[harmonic transition-state theory on r2SCAN+rVV10//rev-vdW-DF2] reaction Cu(P(CH3)3)(acac)* → Cu(P(CH3)3)* + acac* on Al-terminated θ-CuAl2(001) precovered with 10.9 Al per nm², 1.83 nm² cell, acac: acetylacetonate (remark: the same calculation in rev-vdW-DF2 missed its lab check on clean surfaces' barriers; the surface itself rearranges; an adsorbed state may be short-lived; it may split as it lands; the saddle has no imaginary mode on a rigid slab; an earlier saddle may be higher): log10 kf(200 °C) in s⁻¹ = 12.3, log10 kf(300 °C) in s⁻¹ = 12.3, log10 kf(400 °C) in s⁻¹ = 12.3
[HSE06] YAl3N4 (space group Cm), Bi on Y's site, an ordered alloy: Bi–N nearest-neighbour bond length for charge +2 = 2.04 Å, distance of the Bi atom from the lattice site, charge +2 = 0.04 Å, Bi–N nearest-neighbour bond length for charge +1 = 2.11 Å, distance of the Bi atom from the lattice site, charge +1 = 0.07 Å, Bi–N nearest-neighbour bond length for charge 0 = 2.17 Å, distance of the Bi atom from the lattice site, charge 0 = 0.07 Å
[HSE06] HfZrO4 (space group Pc), Y on Zr's site next to interstitial H, net spin 0 μB at charge 0 and 1 μB at charge -1 (remark: one charge is never the lowest (negative U); the host also self-traps holes; such energies were too low in their lab check): Eem for hole capture at q = -1 (vertical, if radiative) = 4.23 eV
[RPBE on rescaled r2SCAN geometries] AuAl₂ (space group Fm-3m, #225), self-supporting film (orientation (110), thickness 0.21 nm), 1 atomic layer, 300 K, current along [001] (remark: not checked against measurements): conductance per unit width in the ballistic limit (Fermi energy shifted by -0.2 eV) = 3.34 G₀/nm, conductance per unit width in the ballistic limit (Fermi energy shifted by -0.1 eV) = 3.59 G₀/nm, conductance per unit width in the ballistic limit (Fermi energy shifted by +0.1 eV) = 3.55 G₀/nm, conductance per unit width in the ballistic limit (Fermi energy shifted by +0.2 eV) = 2.96 G₀/nm
[r2SCAN molecular dynamics] p(2×2) asymmetric-dimer model of clean Si(100), one impact of a neutral 25 eV Kr atom, incident along the normal, on a line that passes 1.79 Å from Si at the top and 0.84 Å from Si 1.4 Å below the top, slab at 0 K, depths below the host's highest atom, negative above it (remark: one trajectory, not a mean): shortest projectile–atom distance in the 50.7 fs snapshot = 2.00 Å, shortest projectile–atom distance in the 57.9 fs snapshot = 2.05 Å, shortest projectile–atom distance in the 125.9 fs snapshot = 2.57 Å, shortest projectile–atom distance in the 251.9 fs snapshot = 3.03 Å, shortest projectile–atom distance in the 347.9 fs snapshot = 3.24 Å, shortest projectile–atom distance in the 419.9 fs snapshot = 4.24 Å
[HSE06] zircon (ZrSiO₄), vacancy-aluminum pair (V_O–Al_Si), charge +2, spin 1/2, about C1 symmetry, nucleus: Zr with 8 O at 2.10 to 2.28 Å, 2.24 Å from the atom with the most spin (remark: the isotropic part lacks core polarization): Zr-91 spin-dipolar hyperfine constant A_dip (A∥ = A_iso + 2A_dip) = 0.25 MHz
[rev-vdW-DF2//r2SCAN+rVV10] hydroxylated monoclinic HfO₂(-111) with 2.3 singly coordinated (terminal) OH, 2.3 bridging OH and 2.3 H₂O per nm², reaction O-H* + Zr(NMe2)4 → O-Zr(NMe2)3* + HNMe2 (first ligand exchange), 1.31 nm² cell (remark: not checked against measurements; includes a rearrangement after desorption; other bonds change too): ΔE_des of the gaseous product = -0.15 eV
[r2SCAN+rVV10] α-cristobalite SiO₂(101) surface with 4.9 single silanol groups per nm², loss peak (mostly the O-H stretch of weakly hydrogen-bonded OH bonded to Si) in the infrared difference spectrum (after less before, reacting groups only, field normal to the surface, 20 cm-1 line width) of the step O-SiMe3* + MoO2Cl2 → O-MoO2Cl* + SiMe3Cl (earlier: SiMe3(NMe2) binds at O-H and loses NMe2 as HNMe2), 1.6 nm² cell (remark: not checked against measurements; the product may have lower forms): decrease in IR intensity per cell (single-line equivalent, matched by peak height) = 15 km/mol
[HSE06 (partly with r2SCAN force constants) + T-matrix] zinc-blende BP, carbon in an interstitial position (Cᵢ), charge +1, 1 unpaired electron (remark: not checked against measurements; leaves out scattering by the defect's spin or reorientation; from a small supercell, whose images affect the defect strongly): lowest-lying phonon scattering resonance frequency, phase-shift derived, sharp or broad = 5.8 THz
[binary-encounter-Bethe (BEB) theory on G0W0 levels//ωB97X-D3(BJ)] gaseous BrF3, name: bromine trifluoride (remark: not checked against measurements): electron ionization (EI) cross-section peak energy = 105 eV
[rev-vdW-DF2//r2SCAN+rVV10] dimerized Si₀.₅Ge₀.₅(100) with OH at the Si end and H at the Ge end of each dimer, on alternating sides of the row, etch step (*GeH)(*Si)2Si(OH) + HF(g) + HF(g) → (*GeH)(*Si)SiF(OH) + *SiH + HF(g) (HF breaking the Si-Si back bond, with a second HF as the proton's relay), at the Si that starts bonded to O at 1.66, Si at 2.35, Si at 2.36 and Ge at 2.47 Å, whose 2.35 Å bond breaks, 1.22 nm² cell (remark: not checked against measurements; a better way to the gas may need less; one random arrangement of the alloy): E_des of the gaseous product = 0.49 eV
[HSE06] O-vacancy defect near the interface of an amorphous Y₂O₃ film on amorphous SiO₂, 0.7 Å into the amorphous Y2O3 from interface 1, at a site bonded to 1 Si + 3 Y, Fermi level at the VBM of amorphous Y2O3, against O2 molecules (remark: one site in one model; a nearby site is lower; a lower state of another sort isn't counted; a lower structure may be missing; not checked against measurements): formation energy for a defect charge of +2 = 1.62 eV
[LAK on r2SCAN geometries] amorphous Ga-Zn-O with Ga:Zn = 5:1, Ga atom (neighbours O at 1.82, 1.84 and 1.90 Å; H at 1.80 Å; nearest metal Ga at 2.70 Å; 1.58 Å from the defect) at an O vacancy holding one H (charge 0; as H on metal; the missing O was bonded to 3 Ga and 1 Zn; nearest metals Ga at 1.6 Å, Ga at 1.9 Å, Ga at 2.0 Å, Zn at 2.6 Å and Ga at 3.5 Å) (remark: not checked against measurements; a learned potential made the glass; the isotropic part lacks core polarization; this form is never the stable one in HSE06): A_iso(⁶⁹Ga) = 378 MHz, principal ⁶⁹Ga hyperfine coupling constant of smallest magnitude = 340 MHz, ⁶⁹Ga hyperfine principal value (intermediate in magnitude) = 342 MHz, ⁶⁹Ga hyperfine tensor eigenvalue of greatest magnitude = 452 MHz
[RPBE//rev-vdW-DF2] CH3OH adsorbed on Ir(211) precovered with 1.6 (Cp) per nm², 1.82 nm² cell (remark: the same calculation in rev-vdW-DF2 missed its lab check on clean surfaces): adsorption energy ΔE_ads (exothermic negative) = -0.07 eV
[rev-vdW-DF2] Nb_Ni in FM Ni(100) (site depth 5.2 Å): height of Nb relative to the top atomic plane of the clean surface = -5.14 Å, off-centre displacement of the niobium atom = 0.06 Å, Nb–Ni nearest-neighbour distance = 2.49 Å, Nb Bader charge = 1.18 e, slab magnetic moment change = -4.3 μ_B, largest atomic displacement in the host lattice = 0.14 Å
[r2SCAN] Si₂N₂O (space group Cmc2₁, #36), phosphorus-fluorine pair (P_Si–F_O), charge -2, C1 symmetry: bond length r(F–Si) in the defect centre = 1.579 Å, net integrated spin magnetization = 0 μ_B